{"formula": "HfZr2TiN4", "sg": "C2/m", "case": "+1% uniaxial strain along [001]", "xc": "DFT-r2SCAN", "atomic volume [A^3/atom]": 11.4}
{"formula": "indium arsenide (InAs)", "experiment": "band gap 0.36 eV (cubic, 300 K)", "xc": "DFT-r2SCAN", "remark": "doubtful: the gap is so narrow that the bands may be crossed or inverted", "computed min. direct gap [eV]": 0.083}